Computed values

* Br₂FeY₂ [#11]: r2SCAN+rVV10 D_calc 4.87 g cm⁻³, E_coh 4.41 eV per atom, density of states at the Fermi level 0.397 per eV per atom
* BrNZn₂ [#122]: r2SCAN+rVV10 D_calc 5.36 g cm⁻³, energy above the convex hull of competing phases 15 meV/atom, E_coh 2.92 eV per atom
* Bi₄Cu₃Nd₃ [#220]: DFT-PBE D_calc 9.68 g cm⁻³, energy above the convex hull of competing phases -7 meV/atom
* Nb2CAs MAX phase [P63/mmc]: DFT (r2SCAN) D_calc 7.88 g cm⁻³, E_coh 6.59 eV per atom, density of states at the Fermi level 0.33 per eV per atom; vs measured: density 8.025 g/cm³ (theoretical density from lattice parameters)
* sodium nickel dioxide [#59]: r2SCAN+U D_calc 4.77 g cm⁻³; vs measured: NaNiO2 (monoclinic low-temperature form, C2/m): density 4.72 g/cm³
* Fe₂O₇V₂ [#12]: DFT (r2SCAN) D_calc 4.13 g cm⁻³, energy above the convex hull of competing phases 43 meV/atom, E_coh 5.67 eV per atom, density of states at the Fermi level 0.24 per eV per atom
* Ca4LaPt2 [C2/c]: DFT-PBE D_calc 5.38 g cm⁻³, energy above the convex hull of competing phases -7 meV/atom, E_coh 3.99 eV per atom, density of states at the Fermi level 0.71 per eV per atom
* TlAgTe2 [I-42d], no spin: r2SCAN+rVV10 D_calc 6.82 g cm⁻³, E_coh 2.75 eV per atom, density of states at the Fermi level 0.01 per eV per atom
* I₃Li₄S₂Sb [#4]: r2SCAN+D4 D_calc 3.89 g cm⁻³, energy above the convex hull of competing phases 40 meV/atom
* B₄CoFe₃La [#7]: DFT (r2SCAN) D_calc 6.94 g cm⁻³, energy above the convex hull of competing phases 117 meV/atom, E_coh 5.55 eV per atom, density of states at the Fermi level 0.47 per eV per atom
* AcPt [#62]: DFT-PBE D_calc 12.48 g cm⁻³, energy above the convex hull of competing phases 6 meV/atom, E_coh 5.73 eV per atom, density of states at the Fermi level 0.54 per eV per atom
* MgTe2 [P21/c]: DFT (r2SCAN) D_calc 5.17 g cm⁻³, energy above the convex hull of competing phases 15 meV/atom, E_coh 2.78 eV per atom